Task: estimate the DFT-LDA result for Zr4Co4BiSb3 (space group P-43m) (remark: doubtful: it includes the strain energy of another functional's geometry).
Answer: energy of mixing from ZrCoBi and ZrCoSb in the F-43m structure 2.430 meV/atom